Computed values

Al₄Cu₂Co (C2/m) | MACE-MPA-0 (machine-learned potential) (remark: without LO-TO splitting) | highest-frequency Γ mode without LO–TO splitting: 364 1/cm
Zn₆Zr₅Y(001) (Immm), 21.2 Å film | PBEsol | calculated band gap: 0.00 eV
TaSmNaKO₅ (P4/nmm), Cd incorporated on the Na sublattice (CdNa), 1 in 4 | r2SCAN | total magnetization of the cell: 21 μ_B | largest single-site spin moment (m_max): 5.032 μ_B
In3BAs2Sb2 (Cm) | MACE-MPA-0+D3(BJ) (machine-learned potential) | ΔEf: 0.08 eV per atom
SnAuSc (P6̄2m) | AM05 (remark: doubtful: it includes the strain energy of another functional's geometry) | ΔEf: -0.66 eV per atom
FeCo (Pm3̄m), Be incorporated on the Fe sublattice (BeFe), 1 in 16 | r2SCAN (remark: doubtful: it includes the strain energy of another functional's geometry) | energy of substitution: 0.04 eV
CrNi4 (I4/m) | MACE-MPA-0 (machine-learned potential) | lowest zone-center optical phonon frequency (negative if imaginary): 168.8 1/cm
Al₈Cu₂Co₃ (Cmmm), Fe incorporated on the Co sublattice (FeCo) (8-fold site), 1 in 6 | PET-OMat-S (machine-learned potential) | energy of substitution: 0.74 eV